{"formula": "sinoite (Si2N2O)", "case": "neutral V_N defect, 40-atom cell, from the pure elements", "xc": "PBEsol", "remark": "doubtful: it includes the strain energy of another functional's geometry", "formation energy [eV]": 5.5}
{"formula": "Sc2CSe", "sg": "R3m", "case": "neutral Sc vacancy (7-fold site), 28-atom cell, from the pure elements", "xc": "PBEsol", "remark": "doubtful: it includes the strain energy of another functional's geometry", "formation energy [eV]": 5.5}
{"formula": "ordered Zr0.5Ti0.5O2", "sg": "I-4m2", "case": "neutral V_Zr defect, under +1.6% of biaxial strain in the (001) plane, 30-atom cell, from the pure elements", "xc": "PBE", "formation energy [eV]": 15.9}
{"formula": "beta-Sn-type InSb", "case": "neutral Sb_In defect, 32-atom cell, Sb-rich", "xc": "PET-OMat-S (machine-learned potential)", "formation energy [eV]": 0.4}